Computed values

## CaY2Cu2Al7 (R-3m), Cd substituting for Al (6-fold site), 1 in 28
DFT (PBEsol) results
density of states N(E) averaged over approximately E_F ± 0.4 eV: 0.414 states/eV per atom

## tetragonal Ge1 Ni6 Te2(100) slab (I4mm, #107), t_film = 7.4 Å
DFT (PBEsol) results
density of states N(E) averaged over approximately E_F ± 0.2 eV: 0.877 states/eV per atom

## rhombohedral Al2 C5 Si2 Zr2 (R-3m, #166)
SG4 results
remark: doubtful: it includes the strain energy of another functional's geometry
formation enthalpy: -0.34 eV/atom

## tetragonal Ga8 Ru1 Zr2 (P4/mmm, #123)
r2SCAN meta-GGA results
unit cell dimension a: 4.149 Å
unit-cell parameter c: 10.82 Å

## tetragonal Ag3 Sc2 (I4/mmm, #139), neutral N at an interstitial site (N_i), scandium-rich, 25 atoms/cell
OFR2 results
remark: doubtful: it includes the strain energy of another functional's geometry
formation energy: -1.96 eV

## TiPdIn, (10-10) film, about 8 Å thick
optB88-vdW results
remark: doubtful: the average over energy may be far from the value at the Fermi level itself, and can even change the other way
density of states N(E) averaged over approximately E_F ± 0.2 eV: 1.223 states/eV per atom

## Ba5 Ga1 Mg4, thin film exposing the (110) face, film thickness ~9 Å, {110}-oriented with respect to the parent cubic axes
r2SCAN meta-GGA results
work function φ: 2.54 eV

## orthorhombic Al4 Co1 Ir1 Rh1 (Amm2, #38)
DFT-LDA results
density of states N(E) averaged over approximately E_F ± 0.4 eV: 0.424 states/eV per atom